[r2SCAN meta-GGA] GeS2, sheet, uniaxially strained in-plane by -1.5%, normal to a shortest lattice vector: calculated bandgap energy = 1.85 eV
[DFT (PBE)] GeSi2 (No. 12), -3% [100] uniaxial strain: calculated bandgap energy = 0.18 eV